* Pd3Cu in #139, neutral Cu monovacancy (V_{Cu}), calculated in a cell of 32 atoms: PBEsol (remark: doubtful) mean density of states in a window of roughly ±0.4 eV centred on EF 1.097 states/eV per atom
* Hf2S2SeTe in #6, neutral S monovacancy (V_{S}) (site 1 of 2), calculated in a cell of 24 atoms: SCAN mean density of states in a window of roughly ±0.4 eV centred on EF 0.370 states/eV per atom
* Ge2SiC in #25, P on the C site (P_{C}), 6.25% P doping: GFN1-xTB (tight binding) (remark: doubtful: the cells may differ in a second way, such as a distortion that only some of them made, so their differences needn't come from the stated change) mean density of states in a window of roughly ±0.4 eV centred on EF 0.079 states/eV per atom
* MoNbS2Se2 in #187: PBE+D3(BJ) mean density of states in a window of roughly ±0.4 eV centred on EF 0.397 states/eV per atom
* Hf2VN3 in #164: LDA mean density of states in a window of roughly ±0.4 eV centred on EF 0.492 states/eV per atom
* CsTaTe3 in P63/mmc, Ba substituting for Cs, 1 in 6: PBE (remark: doubtful: the cells may differ in a second way, such as a distortion that only some of them made, so their differences needn't come from the stated change) mean density of states in a window of roughly ±0.4 eV centred on EF 0.371 states/eV per atom
* ScVSi2S2 in P4mm, In substituting for Si, 1 in 8: r2SCAN mean density of states in a window of roughly ±0.4 eV centred on EF 0.315 states/eV per atom, spin polarization ratio near the Fermi energy 25.52 %, largest local spin magnetic moment μ_spin 1.638 μ_B
* hexagonal Laves phase ZrAl2, neutral Al monovacancy (V_{Al}) (site 1 of 2), calculated in a cell of 36 atoms: PBEsol mean density of states in a window of roughly ±0.4 eV centred on EF 0.527 states/eV per atom
* Ti2CrN3 in #12: TPSS mean density of states in a window of roughly ±0.4 eV centred on EF 0.377 states/eV per atom, spin polarization ratio near the Fermi energy -17.62 %, largest local spin magnetic moment μ_spin 2.197 μ_B
* HfZrTi2N4 in #119, Bi on the Ti site (Bi_{Ti}) (site 2 of 2), site fraction 1/8: PBE mean density of states in a window of roughly ±0.4 eV centred on EF 0.398 states/eV per atom
* FeNiP in #189: LDA mean density of states in a window of roughly ±0.4 eV centred on EF 0.722 states/eV per atom, spin polarization ratio near the Fermi energy -50.40 %, largest local spin magnetic moment μ_spin 1.581 μ_B
* Sn3C2Ge in #156, N on the C site (N_{C}) (site 2 of 2), 12.5% N doping: r2SCAN mean density of states in a window of roughly ±0.4 eV centred on EF 0.193 states/eV per atom